Simulation summary

With LAK ΔSCF on r2SCAN geometries, we obtain for the nearest metal to an H on metal at interstitial H (charge -1) in indium zinc oxide (amorphous, 1 In per 3 Zn) (remark: not checked against measurements; a learned potential made the glass; some sites include a lasting rearrangement of the glass; most sites probably have a lower form) a 1σ of the Zn 2p CLS (N = 15 sites with Zn as that atom) of 0.21 eV.

Calculations on the reaction Ir(EtCp)(CO)2* + O* → Ir(CO)2* + cyclo[C(CH2CH3)(O)CHCHCHCH]* on Ir(111) with r2SCAN+rVV10//rev-vdW-DF2 (remark: this method puts whole depositions too far uphill) yield a reaction energy E_rxn, non-interacting separate adsorbates of 0.27 eV.

Calculations on CHC(C)C* → CHCC* + C* on Ru(10-15) with r2SCAN+rVV10//rev-vdW-DF2 (remark: the same calculation in rev-vdW-DF2 missed its lab check) yield an activation barrier relative to the adsorbed reactant of 0.68 eV.

With ωB97M-V//ωB97X-D3(BJ), we obtain for the gas-phase dissociative electron attachment e⁻ + HfCp2Br → HfCpBr⁻ + Cp (remark: not checked against measurements) a 0 K thermochemical threshold energy of 3.91 eV.

With GGA-PBEsol, we obtain for NiZr4P (P4/mcc) (r2SCAN-optimized geometry) an average Fermi velocity of 2.64 ×10⁵ m/s.

With r2SCAN+rVV10, we obtain for P21/c Hf0.5Zr0.5O2 with 12.5% of the cations replaced by Ga, charge-balanced by O vacancies at 3.12% site concentration (Hf14Zr14Ga4O62 SQS supercell, one configuration, matched to the polar phase's (111) plane at -2% biaxial strain, own lowest-energy orientation) (remark: the monoclinic phase is strongly distorted) a cell volume per cation of 34.10 Å³ and a mean in-plane stress (tensile positive) of -1.6 GPa.

Calculations on the formation of WCl4 and CO2 from WOCl4 and CO by gas-phase O-atom transfer with r2SCAN-D4//ωB97X-D3(BJ) (remark: the same calculation in ωB97M-V missed its lab check on transition metals' reaction enthalpies; strong spin-orbit coupling is left out) yield a ΔH of reaction at 298 K of 29.7 kJ mol⁻¹.

With HSE06 on r2SCAN geometries, we obtain for a Zn atom (neighbours O at 1.90, 2.01 and 2.03 Å; H at 1.57 Å; nearest metal Zn at 2.79 Å; 1.57 Å from the defect) at an O vacancy holding one H (charge -1; as H on metal; the missing O was bonded to 1 In, 1 Ga and 2 Zn; nearest metals Ga at 1.5 Å, In at 1.9 Å, Zn at 2.2 Å, In at 3.0 Å and In at 3.6 Å) in amorphous indium gallium zinc oxide with an atomic ratio of In:Ga:Zn = 2:1:2 (remark: such values missed their lab check; a learned potential made the glass; metals trap two of the electrons, and in HSE06 such forms are almost never as stable as charge +1) a C_Q (e²qQ/h) of ⁶⁷Zn of 30.0 MHz and a quadrupolar asymmetry of 0.15.

Calculations on thermal atomic layer deposition of Mo3Si from MoO2Cl2, followed by SiHCl3 and then H2, on the Si-terminated Mo3Si(110) surface (doses: 10 Pa for 2 s then 100 Pa for 10 s then 100 Pa for 10 s, with 5 s purges) with a mean-field microkinetic model on optB88-vdW//rev-vdW-DF2 (worse than guessing on published processes) (remark: this model missed its lab check; some by-products' volatility is assumed; saturation is unsure, as dense layers rebuild the surface; self-limited growth, off the film's composition, with solid SiO2 favoured; the amount may depend on the film's assumed reach) yield a net Mo loading per cycle at T = 400 °C of 1.0 atoms/nm² and a net Si loading per cycle at T = 400 °C of 0.62 atoms/nm².

Calculations on one Cl2 molecule on unsupported monolayer h-BN containing a four-vacancy cluster (one N site and its three first neighbors) with substitutional O at its 6 edge sites with RPBE-D3(0) on r2SCAN+rVV10 geometries (remark: r2SCAN+rVV10 missed its lab check on the few such cases measured; partly strain, at r2SCAN+rVV10's lattice constant) yield a relative energy of the membrane-crossing TS (free gas + sheet = 0) of 1.90 eV, a penetration barrier relative to the physisorption minimum of 2.11 eV and an energy needed to climb from the intrapore minimum to the highest point on the way through of 0.27 eV.

Calculations on electron-impact ion-pair formation from gas-phase RuCl2Br2 giving RuCl2Br⁺ and Br⁻ with CCSD(T)//ωB97X-D3(BJ) (remark: not checked against measurements; some of this molecule's thresholds have a large triples correction; a ground state's spin is unsure) yield a 0 K thermochemical threshold energy of 8.04 eV.

Calculations on Ni adatom on free-standing monolayer GaS with HSE (remark: not checked against measurements) yield a binding energy of the free neutral atom to the sheet (positive if bound) of 1.70 eV.

Calculations on MeOH adsorbed on bare Ti(0001) (coverage 0.84 per nm², intact) with vdW-DF2 (remark: the same calculation in r2SCAN+rVV10 missed its lab check; at best metastable, as a reacted form is lower in r2SCAN+rVV10) yield an E_ads (negative for stable adsorption) of -0.84 eV.

Calculations on AlRu (Pm-3m) (under negative hydrostatic pressure) with r²SCAN (remark: run without spin, though a magnetic state lies lower at the highest stress) yield a σ_hyd (tensile, mean linear strain 0.8%) of 5.04 GPa, a σ_hyd (tensile, mean linear strain 2%) of 11.6 GPa, a σ_hyd (tensile, mean linear strain 4%) of 20.1 GPa, a σ_hyd (tensile, mean linear strain 6%) of 26.4 GPa, a σ_hyd (tensile, mean linear strain 8%) of 30.7 GPa and a σ_hyd (tensile, mean linear strain 10%) of 33.6 GPa.

With ωB97X-D3(BJ), we obtain for gaseous Ru(N2)⁻ (doublet, anion of: (dinitrogen)ruthenium) a Ru(center)–N(ligand) distance of 1.808 Å.

Calculations on the aqueous oxidation of the Si-B bond of SiH2(OH)-BH3⁻ (a cluster model of boron-doped silicon) by HO2⁻ (3 further explicit waters, etchant at 1 mol/L, an alternative to the lowest path found, multistep oxidation) with r2SCAN-D4/SMD//B3LYP-D4 (remark: this method missed its lab check; continuum solvation is poor at so high a charge) yield a Δ‡G at 25 °C (greatest increase from the reactants or any preceding local minimum) of 49.2 kJ mol⁻¹.

Calculations on a free pair of neutral copper and rubidium atoms (lowest-energy electronic solution found, classical scattering integral over the repulsive part of the pair potential, Cu impact on Rb at rest, energy as E_lab) with scalar-relativistic r2SCAN (remark: not checked against measurements) yield a nuclear contribution to the stopping cross section at 174 eV of 326 eV Å², a nuclear contribution to the stopping cross section at 523 eV of 613 eV Å², a nuclear contribution to the stopping cross section at 1744 eV of 1160 eV Å² and a nuclear contribution to the stopping cross section at 5231 eV of 1800 eV Å².

Calculations on an F atom (in C2F3O2; bonded to C; one of 3 alike) of reacted CF3COOH (split into C2F3O2 (on Al) and H (on O)) on amorphous Al2O3 surface at a coverage of 7.2 OH per nm² (θ = 0.90 nm⁻²) with PBEsol ΔSCF on r2SCAN+rVV10 geometries (remark: its lab check passed, but had no case like this; one small patch, and a learned potential made the glass; the surface is metastable, as it has a lower form; other products may be lower) yield a F 1s binding energy (referenced to the vacuum level of the adsorbate-free surface, calibrated to one measured line) of 693.43 eV.

Calculations on an N vacancy near the interface of Si2N2O on Si(001) (1.7 Å into the amorphous Si2N2O from interface 2, at a site bonded to 3 Si) with HSE (remark: one site in one model; a nearby site is lower; a lower state of another sort isn't counted; this method missed its lab check) yield a U_eff = E(q+1) + E(q−1) − 2E(q) at q = 0 of 0.36 eV.

Calculations on the second intermediate in the aqueous cleavage of the Ti-N bond of Ti(OH)3-NHTi(OH)3 (a cluster model of the oxidised surface of a nitride of Ti) by HO2⁻ (keeping its O-O bond) (3 further explicit waters, etchant at 1 mol/L, a path on which the metal first binds the new group; at this point: with the bond whole and a new group other than water on the metal) with B3LYP-D4/C-PCM yield an interatomic distance r(Ti-N) for the bond to the departing group of 2.144 Å.

Calculations on lanthanum-doped Hf0.5Zr0.5O2 in the polar Pca2_1 phase, La on 6.25% of cation sites with compensating V_O on 1.56% of O sites ((001) growth plane, -3% biaxial strain, disorder represented by a single quasi-random Hf15Zr15La2O63 supercell) with r²SCAN (remark: not checked against measurements) yield an average low-frequency dielectric constant at constant strain of 22.6, a low-frequency dielectric constant along the growth direction at constant strain of 25.6, an average ion-clamped dielectric constant ε_∞ of 4.87, a static dielectric tensor component ε_11 at fixed strain, with 1 along the long axis a of 19.7, an ε_22^S (static) of 22.5 and a static dielectric constant along the polar c axis at fixed strain of 25.6.

With a collision-limit estimate on CCSD(T)//PBE0-D3(BJ), we obtain for the gas-phase reaction PH2(SH) → PH2 + SH (remark: not checked against measurements) a log10 of the upper limit to the high-pressure-limit rate constant (s⁻¹) at 200 °C of -12.4, a log10 of the upper limit to the high-pressure-limit rate constant (s⁻¹) at 300 °C of -7.2 and a log10 of the upper limit to the high-pressure-limit rate constant (s⁻¹) at 400 °C of -3.6.

Calculations on Si-O hydrolysis in SiF3-OSi(NH2)3 (SiON cluster model, aqueous, H3PO4-assisted) (extra explicit waters: 3, etchant: 1 M, mechanism: associative) with ωB97M-V/SMD//B3LYP-D4 (remark: this method missed its lab check) yield an in vacuo electronic energy contribution to the free energy of activation at 25 °C of 23.2 kJ mol⁻¹, an implicit solvation term in ΔG‡ (25 °C) of 20.6 kJ mol⁻¹, a ZPE correction to the activation free energy at 25 °C of -10.9 kJ mol⁻¹, a thermal enthalpy contribution to the Gibbs free energy of activation at 25 °C of -1.4 kJ mol⁻¹ and an entropy correction (-TΔS) to the Gibbs activation energy at 25 °C of 2.2 kJ mol⁻¹.

With r2SCAN+rVV10, we obtain for Na on W's site in free-standing monolayer 2H-WS2 (remark: not checked against measurements) a formation energy in the neutral charge state with bulk bcc Na and bcc W as references of 5.03 eV.